{"compound": "monoclinic Na₃ZrV₂S₆ (sodium zirconium vanadium sulfide)", "space_group": "C2/m, #12", "method": "r²SCAN shifted to the HSE06 gap", "computed onset–gap separation (E_onset − E_gap) [eV]": 0.02, "direct absorption edge (α = 10 μm⁻¹) [eV]": 1.39, "absorption coefficient at 589 nm from direct transitions [per μm]": 0.00, "ideal solar conversion efficiency of a 0.5 micron thick PV cell without phonon-assisted absorption [%]": 26.1}
{"compound": "CaPtAuAl2", "space_group": "P4/nmm", "method": "DFT-r2SCAN", "V_zz at the Pt nucleus [×10²¹ V/m²]": -1.62, "asymmetry parameter of the electric field gradient at Pt": 0.00}
{"compound": "La4GeSb2", "space_group": "I-42d", "method": "DFT-r2SCAN", "mean local plus induced spin moment per La atom [μB]": 0.35}
{"compound": "monoclinic Ba₆Pd₂I₃Br", "space_group": "C2/m, #12", "method": "r²SCAN+rVV10", "magnetic moment [μB/atom]": 0.00}
{"compound": "tetragonal ZrIr₂Pd intermetallic", "space_group": "P4/mmm, #123", "method": "DFT-r2SCAN", "V_zz at the Ir nucleus [×10²¹ V/m²]": 8.53, "asymmetry parameter of the electric field gradient at Ir": 0.55}
{"compound": "Y2Co3IrP4", "space_group": "P-4m2", "method": "DFT-r2SCAN", "V_zz at the Ir nucleus [×10²¹ V/m²]": -11.5, "asymmetry parameter of the electric field gradient at Ir": 0.07, "absolute value of eQV_zz/h at the iridium nucleus [MHz]": 227, "highest nuclear quadrupole resonance frequency of iridium [MHz]": 114}
{"compound": "tetragonal HoAu₂ intermetallic", "space_group": "I4/mmm, #139", "method": "DFT-r2SCAN", "V_zz at the Au nucleus [×10²¹ V/m²]": -12.1, "asymmetry parameter of the electric field gradient at Au": 0.00, "absolute value of eQV_zz/h at the gold nucleus [MHz]": 160, "highest nuclear quadrupole resonance frequency of gold [MHz]": 79.8}
{"compound": "Chevrel-phase lead molybdenum sulfide", "method": "DFT-r2SCAN", "plasma frequency [eV]": 0.81, "rms band velocity at the Fermi level [×10⁵ m/s]": 1.21, "λ × ρ_0 [×10⁻¹⁶ Ω m²]": 97.0, "minimum plasma frequency [eV]": 0.78, "largest principal value of ω_p [eV]": 0.87, "ρ_0λ along the best axis [×10⁻¹⁶ Ω m²]": 88.4}
{"compound": "rhombohedral CrAl₅ intermetallic", "space_group": "R3̄c, #167", "method": "r²SCAN with spin–orbit coupling", "Cr orbital moment for magnetization along the c axis [μB]": -0.002, "m_L(Cr) with spins along the a direction [μB]": -0.006}
{"compound": "monoclinic antimony(III) sulfide", "space_group": "C2/m, #12", "system": "Mn_Sb center, site 4i at 0.25 0 0.68, in the growth that favours it most", "method": "r²SCAN+rVV10 with HSE06 band edges", "formation energy at the VBM for charge state +4 [eV]": 1.30, "formation energy at the VBM for charge state +3 [eV]": 1.04, "formation energy at the VBM for charge state +2 [eV]": 0.80, "formation energy at the VBM for charge state +1 [eV]": 0.66, "formation energy at the VBM for charge state 0 [eV]": 0.90}
{"compound": "tetragonal MnAuZn₂ intermetallic", "space_group": "I4/mmm, #139", "method": "DFT-r2SCAN", "absolute value of eQV_zz/h at the gold nucleus [MHz]": 113, "highest nuclear quadrupole resonance frequency of gold [MHz]": 56.5}
{"compound": "orthorhombic MnAlF₅ (manganese aluminum fluoride)", "space_group": "Immm, #71", "method": "r²SCAN with spin–orbit coupling", "MCA constant [MJ/m³]": 0.029, "magnetocrystalline energy [meV per magnetic atom]": 0.015}
{"compound": "rhombohedral LaGa₃(BO₃)₄", "space_group": "R32, #155", "system": "n-type carriers", "method": "HSE06 with spin–orbit coupling", "S at carrier concentration 1e+18 cm⁻³ and T = 600 K [μV/K]": -619, "S at carrier concentration 1e+19 cm⁻³ and T = 600 K [μV/K]": -423, "S at carrier concentration 1e+20 cm⁻³ and T = 600 K [μV/K]": -240, "S at carrier concentration 1e+21 cm⁻³ and T = 600 K [μV/K]": -86}
{"compound": "rhombohedral Ra₂AmTaO₆ (radium americium tantalum oxide)", "space_group": "R3̄, #148", "method": "DFT-r2SCAN", "effective hole mass parallel to the ab plane [m_e]": 3.2, "hole effective mass along the c axis [m_e]": 3.0}
{"compound": "Ba2Cu2Si", "space_group": "R-3m", "method": "r²SCAN+rVV10", "magnetic moment [μB/atom]": 0.00}
{"compound": "Sr5Co3F19", "space_group": "Cc", "method": "DFT-HSE06", "computed minimum direct band gap [eV]": 3.75}